| crystal | case | theory | result |
|---|---|---|---|
| gaseous VO(OH)3⁺ | doublet, cation of: trihydroxooxovanadium | ωB97X-D3(BJ) | shortest V-O distance (center to ligand) 1.536 Å; longest V-O distance (center to ligand) 2.019 Å; smallest O-V-O angle 97 degrees; largest O-V-O angle 114 degrees |
| gaseous VO(OH)⁺ | doublet, cation of: hydroxooxovanadium | ωB97X-D3(BJ) | shortest V-O distance (center to ligand) 1.523 Å; longest V-O distance (center to ligand) 1.724 Å; O-V-O angle 121 degrees |